When orthorhombic CaPb₂Te₂Se (space group Immm) is calculated with r²SCAN, the speed of sound (shear waves, polycrystal) is 1.957 km s⁻¹ and the θD from the mean sound velocity is 203.0 K.
We ran PBEsol on MgHg2ZnTe4 (space group Pmm2) and found that its speed of sound (shear waves, polycrystal) is 1.536 km s⁻¹ and its θD from the mean sound velocity is 160.9 K.
We ran PBEsol on tetragonal Fe₅BGe₂ (space group I4/mcm) (on the lattice of Fe5BSi2) and found that its speed of sound (shear waves, polycrystal) is 3.446 km s⁻¹ and its θD from the mean sound velocity is 532.6 K.
We ran PET-OMat-S (machine-learned potential) on orthorhombic BaZnGa₂Ge (space group F222) (F222 order) and found that its speed of sound (shear waves, polycrystal) is 2.003 km s⁻¹ and its θD from the mean sound velocity is 233.3 K.
When monoclinic Pb₃ZnSSe₃ (space group Cm) is calculated with r²SCAN, the speed of sound (shear waves, polycrystal) is 1.409 km s⁻¹ and the θD from the mean sound velocity is 153.1 K.
We ran PET-OMat-S (machine-learned potential) on La2PAs (space group Imma) and found that its speed of sound (shear waves, polycrystal) is 2.626 km s⁻¹ and its θD from the mean sound velocity is 283.9 K.
We ran MACE-MPA-0 (machine-learned potential) on Ag2ZnSnS4 (space group Ama2) and found that its speed of sound (shear waves, polycrystal) is 1.764 km s⁻¹ and its θD from the mean sound velocity is 206.3 K.
When Gd3Si2 (space group P4/mbm) is calculated with PBEsol, the speed of sound (shear waves, polycrystal) is 2.492 km s⁻¹ and the θD from the mean sound velocity is 287.9 K.
When orthorhombic Fr₃RbAu₄ (space group Pmmm) is calculated with PBEsol, the speed of sound (shear waves, polycrystal) is 0.985 km s⁻¹ and the θD from the mean sound velocity is 98.60 K.
We ran PET-OMat-S (machine-learned potential) on orthorhombic Y₂ScInN₄ (space group Fmmm) and found that its speed of sound (shear waves, polycrystal) is 4.130 km s⁻¹ and its θD from the mean sound velocity is 572.1 K.
When orthorhombic Cs₂PdO₂ (space group Immm) (on the lattice of Rb2PdO2) is calculated with PBEsol, the speed of sound (shear waves, polycrystal) is 2.265 km s⁻¹ and the θD from the mean sound velocity is 290.9 K.
We ran HSE06 on triclinic Li₂ZnBr₂I₂ (space group P1) and found that its speed of sound (shear waves, polycrystal) is 1.305 km s⁻¹ and its θD from the mean sound velocity is 136.5 K.
When orthorhombic Sb₄N₆Se (space group Pnnm) is calculated with r²SCAN, the speed of sound (shear waves, polycrystal) is 1.887 km s⁻¹ and the θD from the mean sound velocity is 226.3 K.
When orthorhombic CdHgZn₂S₄ (space group Ama2) is calculated with PET-OMAD-S (machine-learned potential), the speed of sound (shear waves, polycrystal) is 2.094 km s⁻¹ and the θD from the mean sound velocity is 250.1 K.
We ran PET-OMat-S (machine-learned potential) on orthorhombic Cu₂ZnZrSe₄ (space group Aem2) and found that its speed of sound (shear waves, polycrystal) is 1.522 km s⁻¹ and its θD from the mean sound velocity is 178.3 K.
When trigonal V₆NiP (space group P3) is calculated with PET-OMat-S (machine-learned potential), the speed of sound (shear waves, polycrystal) is 3.839 km s⁻¹ and the θD from the mean sound velocity is 548.0 K.
We ran MACE-MPA-0 (machine-learned potential) on Sc3As2Se (space group C2/c) and found that its speed of sound (shear waves, polycrystal) is 3.422 km s⁻¹ and its θD from the mean sound velocity is 410.9 K.
We ran r²SCAN on hexagonal GdPdAl (space group P-62m) and found that its speed of sound (shear waves, polycrystal) is 2.114 km s⁻¹ and its θD from the mean sound velocity is 259.5 K.
When monoclinic Cu₂ZnSiS₃Te (space group Cc) is calculated with PET-OMat-S (machine-learned potential), the speed of sound (shear waves, polycrystal) is 2.463 km s⁻¹ and the θD from the mean sound velocity is 300.1 K.
We ran PET-OMat-S (machine-learned potential) on BaMgAu2Zn (space group F222) (F222 order) and found that its speed of sound (shear waves, polycrystal) is 1.290 km s⁻¹ and its θD from the mean sound velocity is 148.4 K.
We ran r²SCAN on tetragonal Pt₄Fe₄Ga (space group I4/mmm) and found that its speed of sound (shear waves, polycrystal) is 2.045 km s⁻¹ and its θD from the mean sound velocity is 285.5 K.
When Ta2CrGe3C6 (space group P3m1) (on the lattice of Ta2TiGe3C6) is calculated with r²SCAN, the speed of sound (shear waves, polycrystal) is 3.538 km s⁻¹ and the θD from the mean sound velocity is 498.8 K.
When Rh5Mn (space group P4/mmm) is calculated with PBEsol, the speed of sound (shear waves, polycrystal) is 3.801 km s⁻¹ and the θD from the mean sound velocity is 532.9 K.
When orthorhombic VW (space group Cmmm) is calculated with r²SCAN, the speed of sound (shear waves, polycrystal) is 2.449 km s⁻¹ and the θD from the mean sound velocity is 335.9 K.
When orthorhombic VRuCoPt (space group Pmmm) is calculated with r²SCAN, the speed of sound (shear waves, polycrystal) is 3.654 km s⁻¹ and the θD from the mean sound velocity is 515.6 K.
When Cs3KAg2P2 (space group Pm) is calculated with HSE06, the speed of sound (shear waves, polycrystal) is 1.230 km s⁻¹ and the θD from the mean sound velocity is 126.7 K.
We ran SevenNet-l3i5+D3(BJ) (machine-learned potential) on monoclinic Zn₂SnGeP₄ (space group C2) (C2 order) and found that its speed of sound (shear waves, polycrystal) is 2.510 km s⁻¹ and its θD from the mean sound velocity is 303.7 K.
When tetragonal URh₂Si₂ (space group P4/nmm) is calculated with PBEsol, the speed of sound (shear waves, polycrystal) is 2.429 km s⁻¹ and the θD from the mean sound velocity is 323.4 K.
We ran MACE-MPA-0+D3(BJ) (machine-learned potential) on monoclinic Cs₂Rb₂TeSe (space group P2₁/m) and found that its speed of sound (shear waves, polycrystal) is 1.364 km s⁻¹ and its θD from the mean sound velocity is 124.2 K.
When tetragonal Fe₃Au₂ (space group P4/mmm) is calculated with PBEsol, the speed of sound (shear waves, polycrystal) is 1.983 km s⁻¹ and the θD from the mean sound velocity is 277.4 K.
We ran PET-OMAD-S (machine-learned potential) on triclinic Ag₂HgGeSe₂Te₂ (space group P1) and found that its speed of sound (shear waves, polycrystal) is 1.179 km s⁻¹ and its θD from the mean sound velocity is 129.7 K.
We ran HSE06 on cubic CaLi₂Ga (space group Fm-3m) and found that its speed of sound (shear waves, polycrystal) is 2.328 km s⁻¹ and its θD from the mean sound velocity is 284.7 K.